Rh5Ge3 [Cmmm]
functional: PET-OMat-S (machine-learned potential)
lowest zone-center optical phonon frequency (negative if imaginary): -65.12 1/cm

CaCdSi [Cmcm]
functional: r2SCAN meta-GGA
cell volume per atom: 23.5 Å3/atom

Cd7S2Se2Te3 [R3m]
functional: r2SCAN meta-GGA
formation energy per atom: -0.66 eV/atom

TaZr2CN2 [I4mm]
functional: PET-OMAD-S (machine-learned potential)
cell volume per atom: 11.6 Å3/atom

Y2AuIn [P4/mmm]
functional: HSE06 hybrid DFT
remark: doubtful
Fermi velocity averaged over the Fermi surface: 6.776 10⁵ m/s

Nb6RuAlC4 [P-6m2]
functional: r2SCAN meta-GGA
phonon-induced electrical resistivity parallel to the basal plane at 300 K: 68.47 μΩ·cm
ρ_c (phonon-limited, 300 K): 146.9 μΩ·cm
λ_e-ph: 0.794
electron MFP at 300 K: 2.988 nm

YTaN2 [P63/mmc]
functional: r2SCAN meta-GGA
ρ_calc: 10.26 g/cm3
mean nearest-neighbour distance: 2.269 angstrom
lattice constant a: 3.172 angstrom
length of lattice vector c: 11.07 angstrom
mean bond length between the Ta site and its 6 nearest neighbours: 2.242 angstrom

CaZnO2 [Cmcm]
functional: r2SCAN meta-GGA
calculated direct gap E_g,dir: 2.809 eV

HfPt3S3Se5 [Pm]
functional: HISS
calculated E_gap: 1.07 eV

Sc3HfN4 [Cmmm]
functional: MACE-MPA-0 (machine-learned potential)
formation energy per atom: -2.01 eV/atom

Zn2BiSbO6 [R-3]
functional: DFT (PBEsol)
calculated direct gap E_g,dir: 2.283 eV

Fr2Au6SeS3 [Cm]
functional: r2SCAN meta-GGA
cell volume per atom: 31.3 Å3/atom